Formula  Space group  System  Method  Result
InTlSeS  R3m  (10-14)-oriented surface  r2SCAN+rVV10  surface energy 0.38 J/m2
Cd2SiAs2Br2  I-42d  -  HSE06 hybrid DFT  computed band gap 1.45 eV
InCd2AsTe2  Pmn21  -  QSGW with the vertex  band gap by QSGW with the vertex 1.18 eV; least direct gap by QSGW with the vertex 1.18 eV
SnGaInZnN4  I-4  -  r2SCAN meta-GGA  formation energy -0.21 eV/atom
MnCrB3  Cmcm  -  r2SCAN meta-GGA  largest atomic moment 3.40 μB; magnetisation 0.00 T; size of the spin polarisation at Fermi level 0.00 %; lead of parallel spins over the best other order -178.5 meV per magnetic atom
V5Mg2B12  R-3m  -  r2SCAN meta-GGA  density 4.35 g/cm³; cohesive energy 5.94 eV/atom; states at Fermi level 0.363 per eV per atom
Ga10Zn4Mo5Mg  I4/m  (2 1 1)-oriented surface  r2SCAN meta-GGA  surface energy 1.78 J/m2
RbAsS6  Pc  no spin  r2SCAN+rVV10  formation energy -0.36 eV/atom